{"compound": "Y5Cu4Al", "space_group": "P4/mmm", "method": "r2SCAN meta-GGA", "mean Bader basin volume (Y) [Å³]": 16.9, "mean Bader basin volume (Cu) [Å³]": 25.0, "mean Bader basin volume (Al) [Å³]": 29.0}
{"compound": "Rb2LiTlTe2", "space_group": "Ibam", "method": "r²SCAN+rVV10", "energy of formation [eV per atom]": -0.98}
{"compound": "Ca8Rh3Pt2", "space_group": "Cmmm", "method": "r2SCAN meta-GGA", "nearest neighbours (Ca–Rh) [Å]": 2.90, "nearest neighbours (Ca–Pt) [Å]": 3.00}
{"compound": "RuV3S6", "space_group": "P-1", "method": "r2SCAN meta-GGA", "electrons per atom (filled shells, Ru 4d)": 6.9, "band centre from the Fermi level (filled shells, Ru 4d) [eV]": -2.81, "electrons per atom (filled shells, V 3d)": 3.8, "band centre from the Fermi level (filled shells, V 3d) [eV]": -2.40, "electrons per atom (filled shells, S 3p)": 4.5, "band centre from the Fermi level (filled shells, S 3p) [eV]": -3.98}